HSE06 gives C on Si's site near the interface of nitrided SiO2 on 4H-SiC(11-20) (2.3 Å into the 4H-SiC from interface 2, at a site bonded to 3 C + 1 N) (remark: one site in one model) a M_tot (spin) for charge state 0 of 0.00 μB, a distance from the C atom to its nearest bonded neighbor, N, in the 0 charge state of 1.557 angstrom and a partial charge of the carbon atom from intrinsic atomic orbitals, charge state 0 of 0.19 e. HSE06 predicts that Te_Mo in free-standing monolayer 2H-MoTe2 (remark: may be a broken-symmetry spin state; such sites, shapes and spins missed their lab check) has a N_↑ − N_↓ (q = -1) of 1 μB and a N_↑ − N_↓ (q = -2) of 0.0 μB. HSE06 gives a Si dangling bond (backed by two Si and one O) with added H near the interface of HfO2/SiO2 on Si(001) (0.5 Å deep in Si, interface 4, bottom Si(001)/SiO2 interface) (remark: one site in one model) a M_tot (spin) for charge state 0 of 0.00 μB. HSE06 predicts that a near-interfacial germanium vacancy in a SiO2/Si0.75Ge0.25 heterostructure ((001) orientation, Si0.75Ge0.25 strained to match Si) (0.5 angstroms inside the Si0.75Ge0.25 from interface 1, at a site with 1 Ge and 3 Si bonds) (remark: one site in one model) has a M_tot (spin) for charge state 0 of 0.00 μB and a shortest distance between neighbouring atoms across the vacancy, Si-Ge, charge state 0 of 2.66 angstrom. HSE06 predicts that F on Se's site in free-standing monolayer 2H-WSe2 (remark: such sites, shapes and spins missed their lab check) has a N_↑ − N_↓ (q = +1) of 0.0 μB, a distance from F to the nearest W atom, charge state q = +1 of 2.22 angstrom, a Bader partial charge on the F atom, cell charge +1 of -0.75 e, a N_↑ − N_↓ (q = 0) of 1 μB, a distance from F to the nearest W atom, charge state q = 0 of 2.14 angstrom and a Bader partial charge on the F atom, cell charge 0 of -0.76 e. HSE06 gives a Si dangling bond (backed by three Si, a centre of the Pb family) near the interface of SiO2 on a Si(110) substrate (model #2) (1.2 Å from interface 1 on the Si side) (remark: one site in one model) a M_tot (spin) for charge state +1 of 0.00 μB, a d_min of the Si atom (bond to Si, q = +1) of 2.341 angstrom and a partial charge of the silicon atom from intrinsic atomic orbitals, charge state +1 of 0.13 e. HSE06 predicts that an extra hydrogen atom in an interstitial position near the boundary between HfO2/SiO2 and the (001) face of Si0.5Ge0.5 strained to match silicon (0.3 Å into the Si0.5Ge0.5 from interface 1, the upper (001) face of Si0.5Ge0.5 against SiO2, bonded to 1 Ge + 1 Si at charge +1, bonded to 1 Si at charge -1) (remark: one site in one model) has a M_tot (spin) for charge state 0 of 1 μB, a distance from the H atom to its nearest bonded neighbor, Si, in the 0 charge state of 1.481 angstrom, a partial charge of the hydrogen atom from intrinsic atomic orbitals, charge state 0 of -0.15 e and a largest Hirshfeld atomic magnetic moment, on Ge, in charge state 0 of 0.43 μB. HSE06 predicts that interstitial H near the interface of fully strained Si0.5Ge0.5 on Si(001) (d = 6.8 Å into Si from interface 1, 2-fold Si coordination for q = +1, 1-fold for q = -1) (remark: one site in one model) has a M_tot (spin) for charge state -1 of 0.00 μB, a distance from the H atom to its nearest bonded neighbor, Si, in the -1 charge state of 1.714 angstrom and a partial charge of the hydrogen atom from intrinsic atomic orbitals, charge state -1 of -0.24 e.